According to PBEsol, Rb<sub>2</sub>Na<sub>2</sub>STe in P4mm (remark: doubtful) has a harmonic mean of the directional hole effective masses of 1.051 mₑ.
According to r2SCAN, MgAl2GeN4 in Pm has a harmonic mean of the directional hole effective masses of 1.166 mₑ.
According to r2SCAN, Y<sub>2</sub>InCu<sub>3</sub>O<sub>6</sub> in C2/m (remark: doubtful) has a harmonic mean of the directional hole effective masses of 2.649 mₑ.
According to TASK, Tl<sub>2</sub>BiOF<sub>5</sub> in I4mm (remark: doubtful) has a harmonic mean of the directional hole effective masses of 2.349 mₑ.
According to r2SCAN, Hg2InAlCl4 in Cm has a harmonic mean of the directional hole effective masses of 0.228 mₑ, a Voigt–Reuss–Hill shear modulus of 2.95 GPa, a VRH Young's modulus of 7.98 GPa, a Hill-averaged Poisson ratio of 0.354 and an isotropic aggregate V<sub>P</sub> of 1.705 km/s.
According to r2SCAN+SOC, Ag2SnCl6 in R-3 (remark: doubtful) has a harmonic mean of the directional hole effective masses of 4.340 mₑ.
At the WC level, rhombohedral CsScC2S6 in R-3, no. 148 (remark: doubtful) shows a harmonic mean of the directional hole effective masses of 1.134 mₑ.
At the PBEsol level, Na<sub>4</sub>BaP<sub>2</sub> in R-3m shows a harmonic mean of the directional hole effective masses of 0.713 mₑ, a Voigt–Reuss–Hill shear modulus of 19.07 GPa, a VRH Young's modulus of 47.45 GPa, a second-order elastic constant C<sub>11</sub> of 64.92 GPa and a second-order elastic constant C<sub>12</sub> of 22.85 GPa.
According to r2SCAN+D3(BJ), As<sub>2</sub>TeSeCl<sub>2</sub> in P-1 has a harmonic mean of the directional hole effective masses of 0.777 mₑ, a Voigt–Reuss–Hill shear modulus of 7.38 GPa, a VRH Young's modulus of 19.42 GPa, an ω<sub>max</sub>(Γ) of the simulation cell of 257.7 1/cm and a Hill-averaged Poisson ratio of 0.316.
At the SCAN+rVV10 level, CsKBrI in R3m (remark: doubtful) shows a harmonic mean of the directional hole effective masses of 1.524 mₑ.
At the HSE06 level, AuGaSe<sub>2</sub> in I-42d (remark: doubtful: the gap is so narrow that the bands may be inverted) shows a harmonic mean of the directional hole effective masses of 0.086 mₑ.
According to WC, SrCaAuP in F-43m has a harmonic mean of the directional hole effective masses of 0.147 mₑ.
At the PBEsol+D3(BJ) level, CsLi2As in R-3m shows a harmonic mean of the directional hole effective masses of 0.336 mₑ, a Voigt–Reuss–Hill shear modulus of 18.11 GPa, a VRH Young's modulus of 43.37 GPa, a second-order elastic constant C<sub>11</sub> of 75.64 GPa and a second-order elastic constant C<sub>12</sub> of 10.24 GPa.
According to PBEsol, Mg<sub>2</sub>Cd<sub>3</sub>S<sub>4</sub>Se in R3m has a harmonic mean of the directional hole effective masses of 0.421 mₑ, a Voigt–Reuss–Hill shear modulus of 17.02 GPa, a VRH Young's modulus of 46.44 GPa, a second-order elastic constant C<sub>11</sub> of 86.33 GPa and a second-order elastic constant C<sub>12</sub> of 45.95 GPa.
According to vdW-DF3-opt1, Cu3VS3Se in R3m has a harmonic mean of the directional hole effective masses of 0.625 mₑ.
At the r2SCAN+D3(BJ)-ATM level, B<sub>5</sub>As<sub>2</sub>P<sub>3</sub> in R3m shows a harmonic mean of the directional hole effective masses of 0.260 mₑ.
According to r2SCAN+rVV10, MgPb<sub>2</sub>SnTe<sub>3</sub>S in Pm (remark: doubtful: the gap is so narrow that the bands may be inverted) has a harmonic mean of the directional hole effective masses of 0.092 mₑ.
At the TM level, Mg<sub>2</sub>Cd<sub>2</sub>SSe<sub>2</sub>Te in Amm2 shows a harmonic mean of the directional hole effective masses of 0.391 mₑ.
According to r2SCAN, K<sub>2</sub>TlIn<sub>3</sub>Br<sub>6</sub> in C2 (remark: doubtful) has a harmonic mean of the directional hole effective masses of 0.636 mₑ.
At the r2SCAN+D3(BJ)-ATM level, Mg<sub>2</sub>Sc<sub>2</sub>S<sub>2</sub>Se<sub>3</sub> in P-3m1 shows a harmonic mean of the directional hole effective masses of 0.726 mₑ.
According to revTPSS, BaGe2Te3 in P-3m1 (remark: doubtful) has a harmonic mean of the directional hole effective masses of 0.288 mₑ.
At the r2SCAN level, MoW<sub>3</sub>O<sub>12</sub> in Cm (remark: doubtful) shows a harmonic mean of the directional hole effective masses of 1.722 mₑ.
According to PBEsol, Ca<sub>2</sub>SnSeS<sub>2</sub> in C2 has a harmonic mean of the directional hole effective masses of 0.259 mₑ, a Voigt–Reuss–Hill shear modulus of 33.02 GPa, a VRH Young's modulus of 83.28 GPa, an ω<sub>max</sub>(Γ) of the simulation cell of 236.6 1/cm, a Ca<sub>2</sub>SnS<sub>3</sub>–Ca<sub>2</sub>SnSe<sub>3</sub> mixing energy (Immm endmembers as reference) of 7.500 meV per atom and a Hill-averaged Poisson ratio of 0.261.
According to r2SCAN, CuCdAlS<sub>3</sub> in Cm (remark: doubtful) has a harmonic mean of the directional hole effective masses of 1.083 mₑ.